Computed values

At the r2SCAN on HSE06 geometries level, the Mg<sub>Hf</sub>–Zr<sub>Hf</sub> complex in baddeleyite-type HfO<sub>2</sub> (charge -1, spin 1/2, about C1 symmetry, nucleus: Hf with 7 O at 2.03 to 2.21 Å, 2.16 Å from the atom with the most spin) (remark: this charge is never the stable one) shows a Voronoi atomic spin population ρ of -0.013 electrons.
At the r²SCAN level, an O vacancy near the interface of amorphous Al2O3 on amorphous SiO2 (0.5 Å into the amorphous Al2O3 from interface 2) (remark: one site in one model; shallow levels aren't counted; includes a wider rearrangement of the stack; a lower structure may be missing) shows a stable charge state q at E<sub>F</sub> = E<sub>V</sub> (amorphous Al<sub>2</sub>O<sub>3</sub>) of 2 e.
According to HSE06, the N<sub>O</sub>–Sc<sub>Mg</sub> complex in rock-salt MgO (in its lowest form at each charge) (remark: not checked against measurements) has a relaxation volume (charge state +1, electron reservoir at the VBM) of 7.4 Å^3 and a relaxation volume at charge +1, Fermi level at the bottom of the conduction band of 17.7 Å^3.
At the rev-vdW-DF2 level, the transition state for P diffusion into Si-terminated TaSi<sub>2</sub>(10-12) (1.0 P atoms/nm², between its most stable site on the surface and that up to 2.15 Å deep) shows a max. host atom displacement of 1.60 Å and an energy cost of distorting the host lattice of 4.91 eV.